Compound & Space group & Theory & Heat of formation [eV/atom] & measured \\
\hline
Ni$_2$Be & I4/mmm & r²SCAN & -0.3 & - \\
Cu$_5$S$_2$Cl$_3$ & P3m1 & r²SCAN & -0.5 & - \\
Pt$_3$Te & I4/mmm & r²SCAN+D4 & -0.1 & - \\
C-type Tm$_2$O$_3$ & - & HSE & -3.8 & formation enthalpy -1889 kJ/mol (C-type (bcc), 298.15 K) \\
MoRuGe & F-43m & r²SCAN & -0.1 & - \\
ScTe$_2$ & Immm & r²SCAN & -1.1 & - \\
Hf5IrBi2 & I4/mcm & r²SCAN & -0.4 & - \\
Ca$_4$FeO$_5$ & C2/m & r²SCAN+U & -2.9 & - \\
Ta$_3$B$_2$S$_3$ & P3m1 & r²SCAN & -1.0 & - \\
HgCd$_3$As$_2$I$_3$ & Pa$\bar{3}$ & HSE & -0.4 & - \\
Ba$_3$Dy$_2$Ag$_2$O$_5$Te$_2$ & Cmc2$_1$ & r²SCAN+rVV10 & -2.6 & - \\
NiPtO$_3$ & R3c & r²SCAN+U & -0.9 & - \\
Ni3GaAlGe & P-6m2 & GGA-PBEsol & -0.4 & - \\
YTc2 & Pbcm & r²SCAN & -0.2 & - \\
Tl$_2$PdAs$_4$Se$_6$S$_2$ & P$\bar{1}$ & r²SCAN+rVV10 & -0.2 & - \\
Li2Nb4O11 & R3c & HSE & -2.7 & - \\
PrAgO$_2$ & R$\bar{3}$m & r²SCAN+rVV10 & -2.3 & - \\
CdP$_2$ & I4$_1$22 & r²SCAN+rVV10 & -0.2 & - \\
La$_5$AsS$_4$ & I4/mmm & r²SCAN+rVV10 & -2.3 & - \\
ZnWN$_2$ & P6$_3$/mmc & r²SCAN & -0.4 & - \\
SrCaScInTe$_4$ & P2/m & r²SCAN & -1.5 & - \\
YHf$_2$N$_2$ & R$\bar{3}$m & r²SCAN & -1.6 & - \\
SiO$_2$ & P$\bar{4}$2$_1$m & r²SCAN & -3.0 & SiO2 (amorphous, glass): formation enthalpy -903.49 kJ/mol \\
AgZn$_2$AlSe$_4$ & P$\bar{4}$2m & r²SCAN & -0.8 & - \\
HgTiMoO$_6$ & Pbcn & r²SCANh & -2.1 & - \\
CdZnSnTe$_4$ & I$\bar{4}$ & r²SCAN & -0.4 & - \\
DyFeB4 & P4/mmm & r²SCAN & -0.5 & - \\
Nb3Ag & Cmmm & r²SCAN & 0.1 & - \\
Sc$_7$Ti$_4$N$_{12}$ & P$\bar{1}$ & GGA-PBEsol & -1.9 & - \\
Hg$_3$CdGa$_2$S$_2$Cl$_6$ & P$\bar{1}$ & HSEsol & -0.9 & - \\
Hf$_2$BiN & P6$_3$/mmc & r²SCAN & -0.9 & - \\
NiTaO$_4$ & I4$_1$md & r²SCAN+U & -2.2 & - \\